{"formula": "MgReS4", "sg": "P2/m", "xc": "DFT-PBEsol", "mean distance d_avg of the 6 nearest atoms from the Mg site [Å]": 2.562}
{"formula": "MgZn6O7", "sg": "C2/m", "xc": "DFT-PBE", "mean distance d_avg of the 6 nearest atoms from the Mg site [Å]": 2.136}
{"formula": "ordered Cd1.5Mg0.5SnO4", "sg": "Pm", "xc": "DFT-PBEsol", "mean distance d_avg of the 6 nearest atoms from the Mg site [Å]": 2.199}